Q: What does DFT (PBEsol) give for the neutral Mg(Si) defect in chalcopyrite MgSiN2 (I-42d, No. 122) (cell size N_atoms = 32)?
A: The net μ_spin per cell is 2 Bohr magnetons and the largest local spin magnetic moment μ_spin is 0.221 Bohr magnetons.